compound; system; functional; remark; result
clean Rh(111) surface; Ru atom (bonded to 7 C, and to 3 Rh of the surface) of intact adsorbed Ru(EtCp)2, at a coverage of 1.01/nm²; r2SCAN+rVV10; partly dissociated, with a bond stretched by over 18%; "shortest Ru–C bond length 2.09 Å; length of the longest ruthenium–carbon bond 2.34 Å; length of the shortest bond from ruthenium to surface rhodium 2.53 Å; longest Ru–Rh bond length to the surface 2.98 Å; perpendicular height above the outermost heavy atom of the adsorbate-free substrate 2.3 Å"
clean Ru(0001) surface; Ru atom (bonded to 8 C, and to 3 Ru of the surface) of intact adsorbed RuCp2, at a coverage of 0.99/nm²; r2SCAN+rVV10; "partly dissociated, with a bond stretched by over 18%; at best metastable, as a reacted form is lower"; "shortest Ru–C bond length 2.15 Å; length of the longest ruthenium–carbon bond 2.52 Å; shortest bond length Ru-Ru (to the surface) 2.71 Å; longest bond length Ru-Ru (to the surface) 2.80 Å; perpendicular height above the outermost heavy atom of the adsorbate-free substrate 2.3 Å"
half-monolayer (2×1) phase of O in triply coordinated sites on Mo(110); "Ru atom (in C8H10O2Ru; bonded to 6 C, and to O and 2 Mo of the surface) of reacted tricarbonyl(2,3-dimethylbutadiene)ruthenium (split into C8H10O2Ru (on Mo and O) and CO (on Mo)), at a coverage of 0.89/nm²"; r2SCAN+rVV10; other products may be lower; "shortest Ru–C bond length 1.86 Å; length of the longest ruthenium–carbon bond 2.39 Å; Ru–O bond length to the surface 2.16 Å; length of the shortest bond from ruthenium to surface molybdenum 2.66 Å; longest Ru–Mo bond length to the surface 3.16 Å; perpendicular height above the outermost heavy atom of the adsorbate-free substrate 1.4 Å"
hydroxylated monoclinic HfO2(-111) surface (2.3 terminal OH/nm², 2.3 bridging OH/nm²); "Ru atom (in C8H8O2Ru; bonded to 6 C, and to O of the surface) of the adsorbed product of the step Ru(chd)(CO)3 → Ru(chd)(CO)2* + CO (chd = 1,3-cyclohexadiene), at a coverage of 0.76/nm²"; r2SCAN+rVV10; the product may have lower forms; "shortest Ru–C bond length 1.83 Å; length of the longest ruthenium–carbon bond 2.25 Å; Ru–O bond length to the surface 2.23 Å; perpendicular height above the outermost heavy atom of the adsorbate-free substrate 1.9 Å"
pristine AlN (10-10) facet; Ru atom (bonded to 5 C, and to 2 N and 2 Al of the surface) of intact adsorbed RuCp2, at a coverage of 1.08/nm²; r2SCAN+rVV10; partly dissociated, with a bond stretched by over 18%; "shortest Ru–C bond length 2.14 Å; length of the longest ruthenium–carbon bond 2.17 Å; Ru–N bond length to the surface 2.30 Å; Ru–Al bond length to the surface 2.66 Å; perpendicular height above the outermost heavy atom of the adsorbate-free substrate 1.7 Å"
pristine RuAl (110) facet; Ru atom (bonded to 6 C, and to 2 Al and 2 Ru of the surface) of intact adsorbed (2,4-dimethylpentadienyl)(ethylcyclopentadienyl)ruthenium, at a coverage of 1.00/nm²; r2SCAN+rVV10; partly dissociated, with a bond stretched by over 18%; "shortest Ru–C bond length 2.15 Å; length of the longest ruthenium–carbon bond 2.48 Å; length of the shortest bond from ruthenium to surface aluminum 2.57 Å; longest Ru–Al bond length to the surface 2.62 Å; shortest bond length Ru-Ru (to the surface) 2.76 Å; longest bond length Ru-Ru (to the surface) 2.88 Å"